compound & space group & functional & remark & result \\
\hline
SrGa₃ & Cmcm, No. 63 & the RPA on formation and cohesion (on PBEsol's orbitals) & - & RPA-calculated E_form -0.48 eV atom⁻¹; RPA cohesive energy 2.85 eV atom⁻¹ \\
L10 PdCd & - & the RPA on formation and cohesion (on PBEsol's orbitals) & - & RPA-calculated E_form -0.48 eV atom⁻¹; RPA cohesive energy 2.71 eV atom⁻¹ \\
Ti₂SnB & R3̄m, No. 166 & the RPA on formation and cohesion (on PBEsol's orbitals) & from hcp Ti and white Sn & RPA-calculated E_form -0.59 eV atom⁻¹ \\
Li₇GaSi₂ & Amm2, No. 38 & the RPA on formation and cohesion (on PBEsol's orbitals) & - & RPA-calculated E_form -0.27 eV atom⁻¹; RPA cohesive energy 2.43 eV atom⁻¹ \\
Zr₂Co₃Si & P6₃/mmc, No. 194 & the RPA on formation and cohesion (on PBEsol's orbitals) & from hcp Zr and ferromagnetic hcp Co & RPA-calculated E_form -0.58 eV atom⁻¹ \\
Zr2AgIn & P4/mmm & the RPA on formation and cohesion (on PBEsol's orbitals) & from hcp Zr and fcc In & RPA-calculated E_form -0.24 eV atom⁻¹ \\
Li2PtAl & F-43m & the RPA on formation and cohesion (on PBEsol's orbitals) & - & RPA-calculated E_form -0.68 eV atom⁻¹ \\
YPtAl & P6̄2m, No. 189 & the RPA on formation and cohesion (on PBEsol's orbitals) & - & RPA-calculated E_form -1.17 eV atom⁻¹ \\